* vacuum-separated Hf0.5Zr0.5O2 (011) slab containing 8 cation planes and constructed from the non-centrosymmetric orthorhombic structure (space group Pca2_1), polar axis c, Hf and Zr in alternate planes, with 1 × (Cl⁻ added on the positive face and H⁺ added on the negative face) per 37 Å² cell: LDA on r²SCAN+rVV10 geometries (remark: not checked against measurements; the bare film is only metastable) energy change from the bare film (per pair of charges put on the faces, taking up HCl, negative if favorable) -3.277 eV
* a free-standing (112) film of 8 cation layers cut from tetragonal (P42/nmc) HfO2, indexed on a 3.6 × 3.6 × 5.2 Å cell, with 3 × (O added as a peroxide) on each face per 36 Å² cell: r²SCAN+rVV10 (remark: not checked against measurements; the bare film is only metastable; it may have no barrier to the lower form; only metastable) energy change from the bare film (per O added as a peroxide, taking up O2, negative if favorable) 0.207 eV, change in ionisation energy from the bare film (from the bulk band edge, mean of both faces) 2.61 eV
* substrate-free ZrO2 film 6 cation layers thick, cut parallel to the (110) plane of the tetragonal P42/nmc crystal, indexed on a 3.6 × 3.6 × 5.2 Å cell, with 1 × (O replaced by 2 Cl) on each face per 26 Å² cell: LDA on r²SCAN+rVV10 geometries (remark: not checked against measurements; the bare film is only metastable; it may have no barrier to the lower form; only metastable) energy change from the bare film (per O replaced by 2 Cl, taking up HCl and giving off H2O, negative if favorable) -1.928 eV
* a free-standing (0001) film of 6 cation layers cut from wurtzite (P63mc) ZnO, 2×2 cell, with 1 × (OH⁻ added on the positive face and H⁺ added on the negative face) per 36 Å² cell: LDA on r²SCAN+rVV10 geometries (remark: not checked against measurements; unsure, as the film's gap is nearly or fully closed in r2SCAN+rVV10; includes the effect of the field from its faces' net charge; the bare film is only metastable) energy change from the bare film (per pair of charges put on the faces, taking up H2O, negative if favorable) -3.202 eV